Calculated properties

Formula & Case & Method & Q_Hf (Bader, single atom at r = 3.7 Å from the defect centre) [e] & Q_O (Bader, single atom at r = 3.9 Å from the defect centre) [e] & Q_O (Bader, single atom at r = 4.4 Å from the defect centre) [e] & Q_O (Bader, single atom at r = 5.6 Å from the defect centre) [e] \\
\hline
m-HfO2 & nearest-neighbor F_{O}–S_{O} pair, +1 charge state, on the oxygen site with 3 hafnium neighbors between 2.04 and 2.14 Å & r2SCAN meta-GGA & 2.56 & -1.35 & -1.34 & -1.33 \\